B3LYP-D4/C-PCM run on TS2 of H2O2-mediated oxidation of the Si-Ge bond in the SiF3-Ge(SiH3)3 cluster (SiGe model) in aqueous solution, 3 further explicit waters, etchant at 1 mol/L, multistep oxidation; at this point: Ge-O forms, Si-Ge breaks, O-O breaks and H transfer finished: Si-Ge distance (bond to the leaving group) = 2.507 Å, magnitude of the imaginary frequency = 319 cm-1
B3LYP-D4/C-PCM run on first transition state in the aqueous oxidation of the Si-Ge bond of SiF3-Ge(GeH3)3 (a cluster model of SiGe) by peracetic acid, 3 further explicit waters, etchant at 1 mol/L, multistep oxidation; at this point: Si-O forms and H transfer finished: Si-Ge distance (bond to the leaving group) = 2.379 Å, magnitude of the imaginary frequency = 315 cm-1, Si-O distance (forming bond) = 2.090 Å, angle between the forming bond and the bond to the leaving group = 90 degrees
B3LYP-D4/C-PCM run on first transition state in the aqueous oxidation of the Si-Ge bond of Si(GeH3)2(OH)-GeH3 (a cluster model of SiGe) by H2O2 with HF, 3 further explicit waters, etchant at 1 mol/L, its parts already together, multistep oxidation; at this point: Si-O forms and 2 H transfers finished: Si-Ge distance (bond to the leaving group) = 2.391 Å, magnitude of the imaginary frequency = 222 cm-1, Si-O distance (forming bond) = 2.581 Å, angle between the forming bond and the bond to the leaving group = 77 degrees
B3LYP-D4/C-PCM run on intermediate on the aqueous H2O2 oxidation pathway for the Si-Ge bond of the SiH2(GeH3)-GeH3 cluster representing SiGe, 2 further explicit waters, etchant at 1 mol/L, multistep oxidation; at this point: adduct finished: Si-Ge distance (bond to the leaving group) = 2.414 Å, Si-O distance (new bond) = 1.853 Å, angle between the new bond and the bond to the leaving group = 84 degrees
B3LYP-D4/C-PCM run on intermediate in the aqueous oxidation of the Si-Ge bond of SiH2(OH)-GeH3 (a cluster model of SiGe) by H2O2 with HF, 3 further explicit waters, etchant at 1 mol/L, its parts already together, multistep oxidation; at this point: adduct finished: Si-Ge distance (bond to the leaving group) = 2.392 Å
B3LYP-D4/C-PCM run on transition state 2 for aqueous-phase rupture of the Si–Ge bond by H₂O in a Si(OH)F2-GeH3 cluster representing SiGe, 3 further explicit waters, in pure water, associative path; at this point: Si-Ge breaks finished: Si-Ge distance (bond to the leaving group) = 3.332 Å, magnitude of the imaginary frequency = 82 cm-1